DFT results

Crystal  Symmetry  Case  Theory  Change in volume [%]
Mn6CN2  P-31m  at 5 GPa  DFT (PBEsol)  -1.925